bare Re(0001) surface, reaction SiH4 → SiH3* + H* (dissociative adsorption), slab model with a 1.05 nm² lateral cell by r²SCAN+rVV10 → Bader net atomic charge on the reacting Re atom, transition state -0.10 e, Bader net atomic charge on the reacting Si atom, transition state 1.68 e, Bader net atomic charge on the reacting H atom, transition state -0.26 e